Pd$_{5}$Ga$_{3}$ [Pbam], (010) facet, terminated by a half-occupied layer of PdGa over Pd
functional: r2SCAN meta-GGA
directionally averaged tensile surface stress: 1.9 N/m

BaBiBS$_{4}$ [C2/m], (100) facet, terminated by S over Bi
functional: r2SCAN meta-GGA
directionally averaged tensile surface stress: 0.4 N/m